| compound | symmetry | method | result |
|---|---|---|---|
| CoRh5 | P4/mmm | r2SCAN meta-GGA | g(EF) 1.15 per eV per atom |
| monoclinic GeSiS3 | P2_1/c | r2SCAN+rVV10 | average QTAIM atomic volume of Ge 21.6 Å³; average QTAIM atomic volume of Si 5.7 Å³; average QTAIM atomic volume of S 29.4 Å³ |
| triclinic LiWF6 | P-1 | r2SCAN+U | site-projected magnetic moment of W 0.45 μB |
| Zr3B4 | Immm | r2SCAN meta-GGA | optical reflectivity R at 450 nm 44 %; optical reflectivity R at 550 nm 44 %; optical reflectivity R at 633 nm 44 %; optical reflectivity R at 650 nm 45 % |
| orthorhombic TlBeF3 | Pnma | r2SCAN meta-GGA | electron mass parallel to the c-axis 0.50 mₑ; electron effective mass me* along the a direction 0.67 mₑ; electron effective mass along b 0.92 mₑ |
| tetragonal Ta2CrRu5B2 | P4/mbm | r2SCAN meta-GGA | abs(m_spin) on Cr (SOC) 2.11 μB; net μ_spin (SOC) 1.66 μB per formula unit |
| NaInBr3 | R3 | r2SCAN+rVV10 | minimum In–Br interatomic distance 2.68 Å; minimum Na–Br interatomic distance 2.90 Å |
| Cu3(PO4)2 | R3 | r2SCAN meta-GGA | energy offset ΔE to the next same-spin valence band 0.13 eV |